Computed values

compound, case, functional, remark, "incorporation energy of Zn from wurtzite ZnO, with monoclinic ZrO2 as by-product [eV per Zn]"
a free-standing (101) film of 6 cation layers cut from tetragonal (P42/nmc) ZrO2, "indexed on a 3.6 × 3.6 × 5.2 Å cell, bare, doped with 1 Zn for Zr and 1 O vacancy per 45 Å² cell, dopants in the outermost cation layer", one-shot HSE06 on r2SCAN+rVV10 orbitals and geometries, not checked against measurements; the doped film is only metastable, 0.220